{"compound": "WTaAs₃", "space_group": "C2/m, No. 12", "system": "(001)-oriented surface, thickness t = 8.0 Å", "method": "r²SCAN+SOC", "N(E) within ~0.2 eV of E_F [states/eV per atom]": 0.493}
{"compound": "Hf₃PtSe₈", "space_group": "P3̄m1, No. 164", "system": "neutral platinum vacancy, relative to the pure elements, supercell of 48 atoms", "method": "SG4", "remark": "doubtful: it includes the strain energy of another functional's geometry", "E_form [eV]": 3.61}
{"compound": "CsLiZrF6", "space_group": "P312", "method": "PET-MAD-S 1.6 (machine-learned potential)", "K_0 [GPa]": 27}
{"compound": "Rh₂Pd₁₃", "space_group": "P1̄, No. 2", "system": "(100)-oriented surface, thickness t = 9.0 Å", "method": "HISS", "net spin moment [μB/atom]": 0.59}
{"compound": "stannite-type Cu₂ZnSnS₄", "system": "ruthenium dopant on a zinc site, on 1 of 5 sublattice sites", "method": "mBEEF", "calculated widest band gap in the vicinity of the Fermi level [eV]": 0.368, "calculated gap between the highest occupied and lowest unoccupied levels [eV]": 0.000}
{"compound": "Ta₆WCo₅", "space_group": "Immm, No. 71", "method": "DFT-PBEsol", "remark": "not the ground state", "N(E) within ~0.4 eV of E_F [states/eV per atom]": 0.975, "electron spin polarization in an energy window around E_F [%]": -0.56, "largest atomic spin magnetic moment [μB]": 1.332}
{"compound": "Ba4P2S", "space_group": "I41/amd", "method": "hybrid DFT (HSE06)", "calculated widest band gap in the vicinity of the Fermi level [eV]": 1.760, "calculated gap between the highest occupied and lowest unoccupied levels [eV]": 1.760}
{"compound": "Cd₂SiGeP₃As", "space_group": "P1, No. 1", "method": "hybrid DFT (HSE06)", "Debye temperature derived from elastic moduli [K]": 346.2}
{"compound": "CrAlF6", "space_group": "R-3", "system": "(11-20) surface, 9.9 Å film", "method": "DFT-PBEsol", "surface energy per unit area [J/m2]": 0.93}
{"compound": "Zr₂TiPdTe₈", "system": "neutral titanium-on-zirconium antisite defect (site 2 of 2) in a sheet, supercell of 36 atoms", "method": "DFT (LDA)", "remark": "doubtful", "WF [eV]": 5.10}
{"compound": "Ag₃TeSeS₂F", "space_group": "Cm, No. 8", "method": "DFT (r2SCAN)", "strong optical absorption onset E_onset at 10 μm⁻¹ [eV]": 1.866, "R at 589 nm [%]": 29.41, "index of refraction n for 589 nm light": 3.136, "Im(ñ) at 589 nm": 0.813, "index of refraction n for 193 nm light": 2.036, "Im(ñ) at 193 nm": 1.182}
{"compound": "Ga3AlAs4", "space_group": "P3m1", "system": "neutral Al-on-Ga antisite (site 3 of 6), 48-atom cell, from the pure elements", "method": "WC", "remark": "doubtful: it includes the strain energy of another functional's geometry", "E_form [eV]": -0.31}
{"compound": "SrIrIn₂", "system": "thin (001)-oriented layer, thickness of about 8 Å, with substitution of the outermost In by Al", "method": "DFT (LDA)", "N(E) within ~0.2 eV of E_F [states/eV per atom]": 0.492}
{"compound": "Ba₃Mn₂CoO₉", "space_group": "R3m, No. 160", "method": "DFT (r2SCAN)", "largest atomic spin magnetic moment [μB]": 2.553}
{"compound": "TaVW₄", "space_group": "P4/mmm, No. 123", "method": "DFT-PBEsol", "N(E) within ~0.2 eV of E_F [states/eV per atom]": 0.403, "VRH shear modulus G [GPa]": 126.7, "Hill-averaged Young's modulus [GPa]": 330.6, "elastic stiffness coefficient c11 [GPa]": 488.7, "elastic stiffness coefficient c12 [GPa]": 175.8, "elastic stiffness coefficient c13 [GPa]": 184.4}
{"compound": "Sn₃Ge₇Si₆", "space_group": "Cm, No. 8", "method": "EV93", "N(E) within ~0.4 eV of E_F [states/eV per atom]": 0.038}
{"compound": "Sr₅Ga₂Bi", "space_group": "I4/mcm, No. 140", "system": "tin dopant on a gallium site (site 2 of 2), doped with 12.5% tin", "method": "DFT-PBEsol", "N(E) within ~0.4 eV of E_F [states/eV per atom]": 0.792}
{"compound": "Co₃PdNi₃", "space_group": "I4mm, No. 107", "method": "DFT-PBEsol", "N(E) within ~0.2 eV of E_F [states/eV per atom]": 1.158, "electron spin polarization in an energy window around E_F [%]": -72.35, "largest atomic spin magnetic moment [μB]": 1.801}
{"compound": "CdZn₃S₂Te₂", "space_group": "P3m1, No. 156", "system": "(112̄0)-oriented surface, thickness t = 10.3 Å", "method": "DFT (r2SCAN)", "EA [eV]": 3.68}
{"compound": "Rh₅Zn", "space_group": "P4/mmm, No. 123", "system": "(101)-oriented surface, thickness t = 7.8 Å", "method": "DFT (LDA)", "remark": "doubtful: it includes the strain energy of another functional's geometry", "surface energy per unit area [J/m2]": 2.78}
{"compound": "VS₂N₃Br₂", "space_group": "P1̄, No. 2", "system": "neutral interstitial xenon atom, relative to the pure elements, supercell of 32 atoms", "method": "PET-OMat-S+D3(BJ) (machine-learned potential)", "E_form [eV]": 1.26}
{"compound": "ThSe₂Cl₂", "space_group": "C2/m, No. 12", "system": "nanosheet, 2 ML", "method": "HSE12", "VBM depth below vacuum [eV]": 6.60}
{"compound": "FrAgF₅", "space_group": "C2/m, No. 12", "method": "OFR2", "remark": "doubtful: it includes the strain energy of another functional's geometry", "enthalpy of formation [eV atom⁻¹]": -1.55}
{"compound": "Y5PtAu4", "space_group": "P4/mmm", "system": "(101) surface, 10.4 Å film", "method": "HSE12s", "remark": "doubtful: it includes the strain energy of another functional's geometry", "surface energy per unit area [J/m2]": 1.27}